- Ag2ZnGeSe2Te2 [C2]: PBEsol volume 26.8 Å³ per atom
- YCoAl2 [Cmcm]: PBEsol energy of formation -0.55 eV per atom
- Hf2Ti2GeSi [P4mm]: MACE-MPA-0 (machine-learned potential) volume 17.3 Å³ per atom
- AlBN2 [P3m1], ε_biax = -0.5% in the (0001) plane: PET-MAD-S 1.6 (machine-learned potential) mean lattice thermal conductivity at 300 K 31.91 W/(m K), lattice thermal conductivity across the c axis at 300 K 27.02 W/(m K), lattice thermal conductivity along the c axis at 300 K 41.69 W/(m K), mean lattice thermal conductivity at 300 K with a single isotope of each element 32.23 W/(m K)
- SnGeS4 [Cmmm]: HSEsol lowest optical phonon at the zone centre (negative if imaginary) -92.17 cm⁻¹
- Ti2Ni2GeSi [R3m], using the Ti2Pt2GeSi cell parameters: HSE06 calculated smallest direct gap 1.348 eV
- LaCo3Pd2 [Cmmm]: r2SCAN+rVV10 calculated band gap 0.00 eV
- BaRuIn3 [Pm-3m]: HSE06 Poisson's ratio (Hill average) 0.279, longitudinal speed of sound in a polycrystal 4.036 km/s, transverse speed of sound in a polycrystal 2.234 km/s, elastic Debye temperature 245.0 K
- CuSnAsTe [R3m]: r²SCAN (remark: without LO-TO splitting) top optical phonon 220 cm⁻¹
- anti-NiAs-type niobium nitride, [1-100] axis strained uniaxially by -1.5%: HISS (remark: without LO-TO splitting) top optical phonon 730 cm⁻¹
- Pb3ZnSSe3 [Amm2]: PBEsol energy of formation -0.48 eV per atom
- Pb2MgSSe2 [Imm2], on the lattice of Pb2CdSSe2: PET-MAD-S 1.6 (machine-learned potential) (remark: without LO-TO splitting) top optical phonon 205 cm⁻¹